NaMn$_2$AsO$_6$ in R3, rhombohedral
functional: r2SCAN meta-GGA
total magnetic moment per atom: 0.2 μ_B/atom

CsBF$_4$ in Pnma, orthorhombic
functional: r2SCAN0
total magnetic moment per atom: 0.0 μ_B/atom

La$_2$TeF$_4$ in R-3m, rhombohedral
functional: r2SCAN+rVV10
total magnetic moment per atom: 0.0 μ_B/atom

cesium cobalt oxide Cs$_3$CoO$_4$ in I-42m, tetragonal
functional: r2SCAN meta-GGA
total magnetic moment per atom: 0.0 μ_B/atom

Fe4Co3O2 in I4/mmm
functional: DFT (PBE)
total magnetic moment per atom: 2.1 μ_B/atom

cesium copper indium chloride Cs$_2$CuInCl$_6$ in P4/mmm, tetragonal
functional: r2SCAN+rVV10
total magnetic moment per atom: 0.0 μ_B/atom

lithium nickel niobium oxide LiNi$_2$NbO$_6$ in R3, rhombohedral
functional: r2SCAN meta-GGA
total magnetic moment per atom: 0.0 μ_B/atom

Tc-Be compound TcBe$_2$ in P6$_3$/mmc, hexagonal
functional: DFT (PBE)
total magnetic moment per atom: 0.0 μ_B/atom

terbium chromium oxide TbCrO$_3$ in Pnma, orthorhombic
functional: DFT (PBE)
remark: 4f moments left out
total magnetic moment per atom: 0.0 μ_B/atom

Ba2NiTeO6 in Fm-3m
functional: r2SCAN+U
total magnetic moment per atom: 0.0 μ_B/atom

SbAsTe$_3$ in R3c, rhombohedral
functional: r2SCAN+rVV10
total magnetic moment per atom: 0.0 μ_B/atom

barium gold selenide BaAu$_2$Se$_2$ in I4$_1$/amd, tetragonal
functional: r2SCAN+rVV10
total magnetic moment per atom: 0.0 μ_B/atom